## In-Ga-Zn oxide (amorphous, 2:1:1 metal atomic ratio), O atom (bonded to 1 In, 1 Ga and 2 Zn at 1.90 to 2.28 Å), defect-free quenched configuration #5
LAK on r2SCAN geometries results
remark: such values missed their lab check; a learned potential made the glass
NQCC C_Q for ¹⁷O: -1.91 MHz

## non-crystalline InGaZnO4 formed by cooling at 270 kelvin per picosecond, O atom (bonded to 2 Ga and 1 Zn; to 1 In, 2 Ga and 1 Zn without the defect; 2.09 Å from the defect) at interstitial H (charge +1; as a hydroxyl; nearest metals Zn at 2.4 Å, Zn at 2.5 Å, Ga at 2.6 Å, In at 2.8 Å and Zn at 2.8 Å)
HSE06 on r2SCAN geometries results
remark: such values missed their lab check; a learned potential made the glass; includes a lasting rearrangement of the glass
NQCC C_Q for ¹⁷O: 4.02 MHz

## amorphous InZnO_x (In/Zn = 1/1), O atom (bonded to 2 In and 1 Zn at 1.92 to 2.14 Å), defect-free quenched configuration #1
r2SCAN results
remark: such values missed their lab check; a learned potential made the glass
NQCC C_Q for ¹⁷O: 4.48 MHz
EFG asymmetry parameter η: 0.72

## In-Ga-Zn oxide (amorphous, 2:3:1 metal atomic ratio), O atom (bonded to 1 In, 2 Ga and 1 Zn; 2.49 Å from the defect) at an O vacancy holding one H (charge +1; as H on metal; the missing O was bonded to 1 In and 2 Ga; nearest metals Ga at 1.8 Å, In at 2.2 Å, Ga at 2.9 Å, Ga at 3.4 Å and Ga at 3.6 Å)
r2SCAN results
remark: such values missed their lab check; a learned potential made the glass; includes a lasting rearrangement of the glass
NQCC C_Q for ¹⁷O: 2.74 MHz
EFG asymmetry parameter η: 0.35

## In-Ga-Zn oxide (amorphous, 1:3:6 metal atomic ratio), O atom (bonded to 2 Ga and 1 Zn; 3.09 Å from the defect) at an O vacancy holding two H (charge 0; as two H on metals; the missing O was bonded to 1 Ga and 3 Zn; nearest metals Zn at 2.0 Å, Zn at 2.1 Å, Ga at 2.6 Å, Zn at 2.8 Å and Zn at 3.3 Å)
LAK on r2SCAN geometries results
remark: such values missed their lab check; a learned potential made the glass
NQCC C_Q for ¹⁷O: 4.49 MHz